compound, system, theory, remark, result
amorphous In-Ga oxide (In:Ga = 1:2), "Ga atom (bonded to 4 O; 3.92 Å from the defect) at an O vacancy holding one H (charge +1; as H on metal; the missing O was bonded to 1 In and 2 Ga; nearest metals Ga at 1.7 Å, In at 2.2 Å, Ga at 2.4 Å, In at 3.2 Å and Ga at 3.6 Å)", HSE06 on r2SCAN geometries, such values missed their lab check; a learned potential made the glass, quadrupole coupling C_Q of ⁷¹Ga 19.0 MHz
amorphous In-Ga-Zn oxide (In:Ga:Zn = 2:3:1), "Ga atom (bonded to 5 O; 3.68 Å from the defect) at an O vacancy holding one H (charge +1; as H on metal; the missing O was bonded to 1 In, 2 Ga and 1 Zn; nearest metals Ga at 2.0 Å, Zn at 2.1 Å, In at 2.3 Å, Ga at 2.4 Å and Ga at 3.4 Å)", r2SCAN, such values missed their lab check; a learned potential made the glass; includes a lasting rearrangement of the glass, quadrupole coupling C_Q of ⁷¹Ga 12.2 MHz; field-gradient asymmetry η 0.86
a-InGaO (In:Ga = 1:5), "Ga atom (neighbours O at 1.84, 1.84 and 1.86 Å; H at 1.67 and 1.93 Å; nearest metal In at 2.91 Å; 1.61 Å from the defect) at an O vacancy holding two H (charge 0; as two H on metals; the missing O was bonded to 1 In and 2 Ga; nearest metals Ga at 1.6 Å, Ga at 2.1 Å, In at 2.4 Å, Ga at 3.2 Å and Ga at 3.6 Å)", LAK on r2SCAN geometries, such values missed their lab check; a learned potential made the glass, quadrupole coupling C_Q of ⁷¹Ga 31.5 MHz; field-gradient asymmetry η 0.18
a-GaZnO (Ga:Zn = 2:1), "Ga atom (bonded to 4 O; 3.96 Å from the defect) at an O vacancy (charge 0; the missing O was bonded to 2 Ga and 1 Zn; nearest metals Ga at 1.5 Å, Ga at 1.6 Å, Zn at 2.4 Å, Zn at 3.1 Å and Ga at 3.2 Å)", HSE06 on r2SCAN geometries, such values missed their lab check; a learned potential made the glass, quadrupole coupling C_Q of ⁷¹Ga 18.0 MHz
a-GaZnO (Ga:Zn = 5:1), "Ga atom (bonded to 5 O; to 4 O without the defect; 3.84 Å from the defect) at an O vacancy holding one H (charge -1; as H on metal; the missing O was bonded to 2 Ga and 1 Zn; nearest metals Ga at 1.6 Å, Ga at 1.6 Å, Zn at 2.3 Å, Ga at 2.9 Å and Ga at 3.1 Å)", r2SCAN, such values missed their lab check; a learned potential made the glass; metals trap two of the electrons, quadrupole coupling C_Q of ⁷¹Ga 11.2 MHz; field-gradient asymmetry η 0.49
amorphous Ga2O3, "Ga atom (bonded to 4 O at 1.83 to 1.88 Å) (the higher in coupling of 2 such), pristine, quenched model 5", r2SCAN, such values missed their lab check; a learned potential made the glass, quadrupole coupling C_Q of ⁷¹Ga 11.8 MHz; field-gradient asymmetry η 0.26
"In-Ga-Zn oxide (amorphous, 1:4:1 metal atomic ratio)", "Ga atom (bonded to 4 O; 3.16 Å from the defect) at interstitial H (charge -1; as H on metal; nearest metals Ga at 1.7 Å, Zn at 1.9 Å, Ga at 2.5 Å, Ga at 2.6 Å and Ga at 3.2 Å)", LAK on r2SCAN geometries, such values missed their lab check; a learned potential made the glass; usually not the lowest form at this charge, quadrupole coupling C_Q of ⁷¹Ga -14.6 MHz
amorphous In-Ga oxide (In:Ga = 1:1), "Ga atom (bonded to 4 O at 1.79 to 1.86 Å), defect-free, quenched sample 7", HSE06 on r2SCAN geometries, such values missed their lab check; a learned potential made the glass, quadrupole coupling C_Q of ⁷¹Ga 19.4 MHz